r²SCAN predicts that CaMg7Cu5 (Imm2) has a mean Bader basin volume (Ca) of 15.0 Å³, a mean Bader basin volume (Mg) of 8.9 Å³ and a mean Bader basin volume (Cu) of 30.7 Å³. r²SCAN gives La$_{5}$Cu$_{2}$Au$_{3}$Al$_{15}$ (I4mm, #107) a mean Bader basin volume (La) of 22.8 Å³, a mean Bader basin volume (Cu) of 25.9 Å³, a mean Bader basin volume (Au) of 35.4 Å³ and a mean Bader basin volume (Al) of 15.8 Å³. r²SCAN+rVV10 predicts that Se2O2F2 (C2) has a mean Bader basin volume (Se) of 17.1 Å³, a mean Bader basin volume (O) of 14.5 Å³ and a mean Bader basin volume (F) of 15.2 Å³. r²SCAN+U gives Cs3WCl2F6 (C2/m) a mean Bader basin volume (Cs) of 38.8 Å³, a mean Bader basin volume (W) of 9.8 Å³, a mean Bader basin volume (Cl) of 39.2 Å³ and a mean Bader basin volume (F) of 17.6 Å³. r²SCAN gives Ti5NbIn6 (Immm) a mean Bader basin volume (Ti) of 13.8 Å³, a mean Bader basin volume (Nb) of 19.8 Å³ and a mean Bader basin volume (In) of 23.6 Å³. r²SCAN gives HfCr$_{2}$Al$_{4}$ (I4/mmm, #139) a mean Bader basin volume (Hf) of 17.0 Å³, a mean Bader basin volume (Cr) of 14.9 Å³ and a mean Bader basin volume (Al) of 15.7 Å³. r²SCAN+U predicts that CsCaPuF$_{6}$ (Imma, #74) has a mean Bader basin volume (Cs) of 41.3 Å³, a mean Bader basin volume (Ca) of 11.6 Å³, a mean Bader basin volume (Pu) of 19.6 Å³ and a mean Bader basin volume (F) of 18.6 Å³. r²SCAN predicts that MgZr$_{2}$Rh$_{3}$ (P4/mmm, #123) has a mean Bader basin volume (Mg) of 5.7 Å³, a mean Bader basin volume (Zr) of 13.0 Å³ and a mean Bader basin volume (Rh) of 23.3 Å³. r²SCAN predicts that CaCu$_{12}$ (I4/mmm, #139) has a mean Bader basin volume (Ca) of 12.6 Å³ and a mean Bader basin volume (Cu) of 13.0 Å³. r²SCAN predicts that Ti$_{2}$VSi$_{2}$ (P4/mbm, #127) has a mean Bader basin volume (Ti) of 10.5 Å³, a mean Bader basin volume (V) of 13.5 Å³ and a mean Bader basin volume (Si) of 18.9 Å³. r²SCAN predicts that Zn$_{5}$Ga$_{8}$Al (I$\bar{4}$, #82) has a mean Bader basin volume (Zn) of 15.5 Å³, a mean Bader basin volume (Ga) of 18.6 Å³ and a mean Bader basin volume (Al) of 15.8 Å³. r²SCAN predicts that SrRh$_{2}$H$_{7}$ (Cmmm, #65) has a mean Bader basin volume (Sr) of 17.6 Å³, a mean Bader basin volume (Rh) of 17.0 Å³ and a mean Bader basin volume (H) of 5.2 Å³. r²SCAN predicts that BaRh$_{3}$Si$_{2}$ (Imma, #74) has a mean Bader basin volume (Ba) of 22.1 Å³, a mean Bader basin volume (Rh) of 18.7 Å³ and a mean Bader basin volume (Si) of 12.2 Å³. r²SCAN+U predicts that Sr$_{3}$CoIrO$_{6}$ (C2/c, #15) has a mean Bader basin volume (Sr) of 15.9 Å³, a mean Bader basin volume (Co) of 11.1 Å³, a mean Bader basin volume (Ir) of 11.7 Å³ and a mean Bader basin volume (O) of 13.1 Å³. r²SCAN gives YScNi (C2/m, #12) a mean Bader basin volume (Y) of 20.9 Å³, a mean Bader basin volume (Sc) of 18.6 Å³ and a mean Bader basin volume (Ni) of 27.1 Å³. r²SCAN predicts that MgZn$_{2}$TeO$_{6}$ (C2/c, #15) has a mean Bader basin volume (Mg) of 4.9 Å³, a mean Bader basin volume (Zn) of 11.3 Å³, a mean Bader basin volume (Te) of 8.7 Å³ and a mean Bader basin volume (O) of 14.8 Å³. r²SCAN+U gives LiAgCoCl$_{6}$ (C2/c, #15) a mean Bader basin volume (Li) of 3.5 Å³, a mean Bader basin volume (Ag) of 16.8 Å³, a mean Bader basin volume (Co) of 10.0 Å³ and a mean Bader basin volume (Cl) of 26.5 Å³. r²SCAN predicts that ScMg$_{2}$Sn$_{3}$ (Cmmm, #65) has a mean Bader basin volume (Sc) of 13.4 Å³, a mean Bader basin volume (Mg) of 7.6 Å³ and a mean Bader basin volume (Sn) of 36.3 Å³. r²SCAN predicts that CaAg$_{2}$ (Fd$\bar{3}$m, #227) has a mean Bader basin volume (Ca) of 15.4 Å³ and a mean Bader basin volume (Ag) of 25.4 Å³. r²SCAN+rVV10 gives K$_{2}$YNpSe$_{4}$ (P2/m, #10) a mean Bader basin volume (K) of 21.3 Å³, a mean Bader basin volume (Y) of 15.5 Å³, a mean Bader basin volume (Np) of 22.2 Å³ and a mean Bader basin volume (Se) of 38.8 Å³. r²SCAN gives CsK$_{5}$Ru$_{2}$O$_{9}$ (Pnma, #62) a mean Bader basin volume (Cs) of 37.1 Å³, a mean Bader basin volume (K) of 19.4 Å³, a mean Bader basin volume (Ru) of 12.2 Å³ and a mean Bader basin volume (O) of 17.6 Å³. r²SCAN gives Hf$_{2}$Ti$_{3}$In$_{3}$ (Immm, #71) a mean Bader basin volume (Hf) of 19.9 Å³, a mean Bader basin volume (Ti) of 14.5 Å³ and a mean Bader basin volume (In) of 25.6 Å³. r²SCAN gives SrMgZn (P2$_{1}$/c, #14) a mean Bader basin volume (Sr) of 22.9 Å³, a mean Bader basin volume (Mg) of 19.8 Å³ and a mean Bader basin volume (Zn) of 41.2 Å³. r²SCAN gives BaMgAg$_{2}$Au (Imm2, #44) a mean Bader basin volume (Ba) of 27.3 Å³, a mean Bader basin volume (Mg) of 8.6 Å³, a mean Bader basin volume (Ag) of 28.0 Å³ and a mean Bader basin volume (Au) of 32.6 Å³.